Simulation summary

the bands' velocities (r2SCAN, with PBEsol's spin-orbit correction) run on La5SnTe4 (space group I4/m, No. 87) finished: plasma energy ħω_p calculated with r2SCAN, including any SOC shift = 3.71 eV
the bands' velocities (r2SCAN, with PBEsol's spin-orbit correction) run on Ti3Os2Zn (space group P4/mmm, No. 123) finished: plasma energy ħω_p calculated with r2SCAN, including any SOC shift = 1.83 eV